Compound  Space group  Theory  Result
MoIrGe  Imma  HSE  theoretical band gap 0.00 eV
MgCdZnSe₃  R3m  PET-OMAD-S (machine-learned potential)  lowest optical phonon at the zone centre (negative if imaginary) 34.10 cm⁻¹; mean lattice thermal conductivity at 300 K 4.886 W/(m K); lattice thermal conductivity across the c axis at 300 K 5.516 W/(m K); lattice thermal conductivity along the c axis at 300 K 3.627 W/(m K); mean lattice thermal conductivity at 300 K with a single isotope of each element 5.026 W/(m K)